hybrid DFT (HSE06) gives SnBi2Te4 (R-3m, No. 166) a theoretical direct gap Eg,dir of 0.845 eV. MACE-MPA-0 (machine-learned potential) predicts that ScAgOSe (P4/nmm) has an E_f of -1.81 eV per atom. vdW-DF-cx predicts that ScInAl2N4 (P-4m2, No. 115) (+0.8% equibiaxial strain in (001)) has a strain energy Es of 0.764 meV per atom and a mean in-plane stress σ∥ (positive = tensile) of 1.203 GPa. DFT (PBEsol) predicts that Ga5AlP6 (P31m, No. 157) (lattice fixed to that of Ga5AlAs6) has a theoretical direct gap Eg,dir of 0.978 eV.